Computed values

ωB97M-V//ωB97X-D3(BJ) predicts that bond scission in a free ZnCl(NC4H8) molecule to form ZnCl and NC4H8 (ligand: pyrrolidino) (remark: not checked against measurements) has a BDE at 0 K of 2.79 eV.
ωB97M-V//ωB97X-D3(BJ) predicts that the gas-phase dissociation Ni(C2Me2)(CO)3 → Ni(CO)3 + MeC≡CMe (C2Me2: 2-butyne) (remark: not checked against measurements) has a BDE at 0 K of 0.53 eV.
CCSD(T)//ωB97X-D3(BJ) gives the gas-phase dissociation SbH(NHMe)2 → SbH(NHMe) + NHMe (remark: not checked against measurements) a BDE at 0 K of 2.51 eV.
r²SCAN-D4//ωB97X-D3(BJ) predicts that the gas-phase dissociation SiMe(OMe)2 → Si(OMe)2 + CH3 (remark: not checked against measurements) has a BDE at 0 K of 1.79 eV.
ωB97M-V//ωB97X-D3(BJ) gives the gas-phase dissociation MoFCl3 → MoFCl2 + Cl (remark: not checked against measurements) a BDE at 0 K of 3.29 eV.
ωB97M-V//ωB97X-D3(BJ) gives the gas-phase dissociation MoO2MeCl → MoO2Me + Cl (remark: not checked against measurements) a BDE at 0 K of 4.46 eV.
r²SCAN-D4//ωB97X-D3(BJ) predicts that the gas-phase dissociation GaMe2(OMe) → GaMe2 + OCH3 (remark: not checked against measurements) has a BDE at 0 K of 3.85 eV.
PBE0-D3(BJ)//ωB97X-D3(BJ) gives the gas-phase dissociation ZrCl2(OEt) → ZrCl2 + OEt (remark: not checked against measurements; a structure keeps a stray imaginary mode) a BDE at 0 K of 5.08 eV.